First-principles data

trigonal MoSSe in P-3m1, No. 164, nanosheet, 2 layers
functional: rVV10
computed minimum direct band gap: 1.623 eV

orthorhombic HZO (010) in Pmmn, No. 59, 3.6 Å film
functional: HSE06@PBE
computed minimum direct band gap: 5.603 eV

CuPt-ordered InGaP2 (11-20) in R3m, No. 160, 4.1 Å film
functional: LDA
computed minimum direct band gap: 1.933 eV
lab value: bulk Ga0.5In0.5P (CuPt-ordered, R3m): band gap = 1.85 eV (298 K, ordered alloy, smallest gap observed)

orthorhombic Ag2SO4 in Fddd, (001) surface, 9.2 Å film
functional: PBE
computed minimum direct band gap: 1.480 eV